{"formula": "CuInCrS4", "sg": "#74", "case": "Ag_{Cu}, on 1 of 4 sublattice sites", "xc": "PBEsol", "electronic density of states near the Fermi level (within about 0.4 eV) [states/eV per atom]": 0.555, "spin polarisation of the electronic states near the Fermi level [%]": 52.24, "net spin magnetization integrated over the cell [μ_B]": 8.408, "largest single-site spin moment (m_max) [μ_B]": 2.426}
{"formula": "MoCr2", "sg": "#194", "xc": "PBEsol", "electronic density of states near the Fermi level (within about 0.4 eV) [states/eV per atom]": 1.335}
{"formula": "Y5PtS4", "sg": "#139", "xc": "r2SCAN", "electronic density of states near the Fermi level (within about 0.4 eV) [states/eV per atom]": 0.496}
{"formula": "6R-TaSe2", "sg": "R3m", "case": "Cr substituting for Ta (site 1 of 2), 1 in 8", "xc": "optB88-vdW", "remark": "doubtful: the cells may differ in a second way, such as a distortion that only some of them made, so their differences needn't come from the stated change", "electronic density of states near the Fermi level (within about 0.4 eV) [states/eV per atom]": 0.505}
{"formula": "MoIr2Rh", "sg": "Cmcm", "case": "Mn substituting for Rh, 1 in 8", "xc": "PBEsol", "electronic density of states near the Fermi level (within about 0.4 eV) [states/eV per atom]": 0.643}
{"formula": "Sc4Pd3Zn", "sg": "#123", "case": "neutral V_{Pd} (next to 5 Pd, 8 Sc and 1 Zn), cell size N_atoms = 32", "xc": "r2SCAN", "electronic density of states near the Fermi level (within about 0.4 eV) [states/eV per atom]": 0.703}
{"formula": "TaIr", "sg": "#51", "case": "Pt_{Ta} (site 2 of 2), on 1 of 12 sublattice sites", "xc": "HSE06", "electronic density of states near the Fermi level (within about 0.4 eV) [states/eV per atom]": 0.521}
{"formula": "Pt5Se7Te3", "sg": "#8", "xc": "r²SCAN+D3(BJ)", "electronic density of states near the Fermi level (within about 0.4 eV) [states/eV per atom]": 0.294}
{"formula": "YFe6Si6", "sg": "P6/mmm", "xc": "r2SCAN", "electronic density of states near the Fermi level (within about 0.4 eV) [states/eV per atom]": 0.466, "spin polarisation of the electronic states near the Fermi level [%]": -16.81, "largest single-site spin moment (m_max) [μ_B]": 2.239}
{"formula": "Pt5ZnAs", "sg": "#123", "case": "Al_{As}, on 1 of 4 sublattice sites", "xc": "r²SCAN+rVV10", "electronic density of states near the Fermi level (within about 0.4 eV) [states/eV per atom]": 0.525}
{"formula": "BaAgZn2", "sg": "#160", "case": "neutral Zn_{Ag}, cell size N_atoms = 32", "xc": "r2SCAN", "electronic density of states near the Fermi level (within about 0.4 eV) [states/eV per atom]": 0.554}
{"formula": "GdTe3", "case": "Br_{Te} (6-fold site) in a sheet, on 1 of 24 sublattice sites", "xc": "r2SCAN", "electronic density of states near the Fermi level (within about 0.4 eV) [states/eV per atom]": 0.254, "net spin magnetization integrated over the cell [μ_B]": 55.74, "largest single-site spin moment (m_max) [μ_B]": 7.081}
{"formula": "BaPtGe3", "sg": "#42", "xc": "r2SCAN", "electronic density of states near the Fermi level (within about 0.4 eV) [states/eV per atom]": 0.322}
{"formula": "L12-ordered Fe3Pt", "case": "Ru_{Pt}, on 1 of 8 sublattice sites", "xc": "r2SCAN", "electronic density of states near the Fermi level (within about 0.4 eV) [states/eV per atom]": 0.853, "spin polarisation of the electronic states near the Fermi level [%]": -71.22, "largest single-site spin moment (m_max) [μ_B]": 3.126}
{"formula": "IrB", "sg": "#63", "case": "Co_{Ir}, on 1 of 16 sublattice sites", "xc": "r²SCAN+rVV10", "electronic density of states near the Fermi level (within about 0.4 eV) [states/eV per atom]": 0.133}
{"formula": "NiGa5", "sg": "#140", "case": "Cu_{Ni}, on 1 of 4 sublattice sites", "xc": "HSE06", "remark": "doubtful", "electronic density of states near the Fermi level (within about 0.4 eV) [states/eV per atom]": 0.194}